DFT results

trigonal Nb2TiC2 (P-3m1) by r2SCAN → ρ_calc 6.78 g/cc, energy relative to the most stable decomposition products 66 meV per atom, cohesive energy Ec 7.23 eV per atom, D(EF) 0.64 per eV per atom